ordered In1.5Al0.5PN (Cm); DFT (PBE); density 4.920 g/cm³; mean distance to the nearest neighbour 2.175 Å; lattice constant a 13.08 Å; lattice constant b 7.565 Å; lattice constant c 7.654 Å; β of the conventional cell 124.7 °
Be2CuH6 (C222); DFT (PBEsol); density 2.097 g/cm³; mean distance to the nearest neighbour 1.467 Å; lattice constant a 4.388 Å; lattice constant b 6.004 Å; lattice constant c 5.269 Å; mean distance from the Cu site to its 4 nearest neighbours 1.571 Å
ordered Co2Si0.75Ge0.25 (Pm), AFM, alternating (010) planes; DFT (PBEsol); density 8.323 g/cm³; mean distance to the nearest neighbour 2.294 Å
potassium metagermanate (C2/c); DFT (PBE); density 2.779 g/cm³; mean distance to the nearest neighbour 2.067 Å; lattice constant a 6.099 Å; lattice constant b 11.41 Å; lattice constant c 7.146 Å; β of the conventional cell 107.2 °; vs experiment: K2GeO3 (phase not stated): density = 3.4 g/cm³ (294.65 K)
ordered Mg0.5Cd0.5Te (Pmn21); DFT (PBE); density 4.591 g/cm³; mean distance to the nearest neighbour 2.830 Å; lattice constant a 4.653 Å; lattice constant b 8.018 Å; lattice constant c 7.599 Å; mean distance from the Cd site to its 4 nearest neighbours 2.868 Å
BiZn2Br (R3m); PBE+D3(BJ); density 5.722 g/cm³; mean distance to the nearest neighbour 2.677 Å; lattice constant a 4.541 Å; mean distance from the Bi site to its 4 nearest neighbours 2.633 Å
Mn5CdSe6 (C2/m); DFT (PBE) (remark: not the ground state); density 5.855 g/cm³; mean distance to the nearest neighbour 2.673 Å; lattice constant a 14.04 Å; lattice constant b 3.871 Å; lattice constant c 9.265 Å; β of the conventional cell 104.1 °
ordered CdS0.5Se0.5 (P3m1), P3m1 ordering, 38% unlike pairs; DFT (PBEsol); density 5.263 g/cm³; mean distance to the nearest neighbour 2.560 Å; lattice constant a 4.216 Å; lattice constant c 27.53 Å